Formula, System, Theory, Remark, Result
bare Si(100) p(2×2) surface with tilted dimers, "Si atom (bonded to 3 C and Cl) of intact adsorbed SiMe3Cl, coverage = 0.85/nm2", r2SCAN ΔSCF on r2SCAN+rVV10 geometries, "its lab check passed, but had no case like this; at best metastable, as a reacted form is lower", Si 2p3/2 BE shift from the substrate line (initial-state part only) 1.17 eV
amorphous Ga-Zn mixed oxide with a molar Ga-to-Zn ratio of 1:1, "Ga atom (bonded to 4 O; 3.96 Å from the defect) at an O vacancy (charge +2; the missing O was bonded to 2 Ga and 2 Zn; nearest metals Ga at 1.8 Å, Ga at 2.4 Å, Zn at 2.5 Å, Zn at 2.8 Å and Zn at 2.8 Å)", HSE06 on r2SCAN geometries, such values missed their lab check; a learned potential made the glass; includes a lasting rearrangement of the glass, NQCC C_Q for Ga-71 -15.4 MHz
bond scission of adsorbed CH3NC(CH2)NCH3 that gives CH3NCNCH3* and CH2* on the Si-terminated (111) surface of CoSi2, -, RPBE//rev-vdW-DF2, not checked against measurements, "reaction energy relative to isolated adsorbed species, without coadsorbate interactions -0.19 eV"
gas-phase dissociation FeCpCl(CO)⁺ → FeCl(CO) + Cp⁺, -, ωB97M-V//ωB97X-D3(BJ), not checked against measurements, dissociation energy D_0 3.30 eV